Lanthanum-site cadmium in A-La₂O₃ (1/18 substitution) was studied in hybrid DFT (HSE06), where its substitution energy equals 8.67 eV.
Within hybrid DFT (HSE06), sulfur-site iodine (site 1 of 2) in GaPO₂S₂ (space group P1, No. 1) (1/12 substitution) is found to have a substitution energy of 2.05 eV.